Simulation summary

| Compound | Method | Remark | Result |
|---|---|---|---|
| LiOH(001) with a RbAu(100) overlayer | r2SCAN+rVV10 | - | ideal work of separation 0.33 J/m²; shortest distance across the interface 2.63 Å; interface dipole potential step ΔV -0.12 eV |
| P63/mmc Tb(10-10) on F-43m CdS(110) | r2SCAN+rVV10 | this method failed a lab check: work of separation | ideal work of separation 2.27 J/m² |